the reaction H2* → 2 H* on Al/Sc-terminated Al3Sc(111) precovered with 8.6 CH3 per nm², 1.16 nm² cell | RPBE//rev-vdW-DF2 | activation barrier relative to the adsorbed reactant: 0.78 eV | reverse barrier referenced to the products adsorbed separately: 1.37 eV | saddle-point energy with respect to the gaseous reactant: 0.80 eV